With r²SCAN, we obtain for Ag2AsOF5 in No. 44 a formation energy of -1.62 eV per atom.